Calculated properties

Crystal; Symmetry; Method; Remark; Result
triclinic CsTaOI3Br; #1; HSE06+D3(BJ); without LO-TO splitting; highest-frequency Γ mode without LO–TO splitting 615 cm^-1
tetragonal titanium tungsten antimonide TiW2Sb; #131; optB88-vdW; doubtful: it includes the strain energy of another functional's geometry; E_form 0.10 eV per atom
MgCdZn2O4; I-42m; DFT (PBEsol); -; "harmonic mean of the directional hole effective masses 0.534 m_0; GH 33.40 GPa; Hill-averaged Young's modulus 92.13 GPa; C11 152.4 GPa; C12 118.1 GPa"
Mn3Mo; Immm; OFR2; -; E_form 0.12 eV per atom